Ti$_2$Al$_7$C (titanium aluminum carbide) in R-3m by DFT-PBEsol -> E$_f$ -0.27 eV atom⁻¹
Sn$_2$Sb$_2$PoTe$_4$ in P-3m1 by optB86b-vdW -> net spin moment 0.00 μB per atom
Co$_3$NbO$_6$ (cobalt niobium oxide) in R3 by r²SCAN+rVV10 -> volumetric mass density 6.12 g/cm³, atomisation energy per atom 5.67 eV atom⁻¹
CsAuP in Cmce by HSE06 with spin-orbit coupling -> minimum direct gap minus fundamental gap from HSE06 with spin-orbit coupling 0.53 eV, HSE06 band gap reduction due to spin-orbit coupling 0.05 eV
K2ZrO3 in C2/m by DFT-r2SCAN -> highest hole effective mass in any crystal direction 4.47 mₑ, energy separation between the highest and second-highest valence bands at the VBM k-point 0.25 eV, closest approach in energy of the next band to the lowest conduction band in the vicinity of the CBM 0.39 eV, smallest energy separation to the next band among states near the valence band maximum 0.15 eV
CuZn$_2$GaS$_4$ (copper zinc gallium sulfide) in Pmn2$_1$ by DFT-r2SCAN -> E$_f$ -0.84 eV atom⁻¹
CdCrO$_4$ (cadmium chromium oxide) in Cmcm by r²SCAN+rVV10 -> E$_f$ -1.73 eV atom⁻¹
Li$_2$HgSnSe$_4$ (lithium mercury tin selenide) in I-42m by DFT-r2SCAN -> E$_f$ -0.80 eV atom⁻¹
Na2TaNbO6 in R3 by DFT-r2SCAN -> volumetric mass density 5.39 g/cm³, energy above the convex hull of competing phases 16 meV/atom, atomisation energy per atom 6.16 eV atom⁻¹
Te$_2$SO$_7$ in Pmn2$_1$ by r²SCAN+D4 -> volumetric mass density 4.61 g/cm³, energy above the convex hull of competing phases -47 meV/atom [experiment: density 4.61 g/cm³ (calculated from X-ray cell)]
RbNa$_2$Nb$_3$O$_9$ (rubidium sodium niobium oxide) in Pmc2$_1$ by r²SCAN+rVV10 (remark: without LO-TO splitting) -> maximum zone-center phonon frequency (no LO-TO splitting) 923 cm^-1
TlFeVS4 in I222 by DFT-PBEsol -> E$_f$ -0.56 eV atom⁻¹
BaB$_2$Se$_4$ in I422 by DFT-r2SCAN -> cell volume per atom 24.9 Å^3/atom
LiOH in P4/nmm by HSE06+D3 -> net spin moment 0.00 μB per atom
CeRhGeN in P4/nmm by DFT-r2SCAN -> volumetric mass density 7.94 g/cm³, energy above the convex hull of competing phases -43 meV/atom, atomisation energy per atom 5.69 eV atom⁻¹, electronic density of states at the Fermi level N(E$_F$) 0.32 per eV per atom
YAl in Pm-3m by r²SCAN, for the best-conducting or the mean polarisation -> threshold energy for interband transitions to give ε″ = 1 (most conductive or averaged polarisation) 0.43 eV, lowest plasmon energy ħω_p (highest-conductivity or averaged polarization) 13.70 eV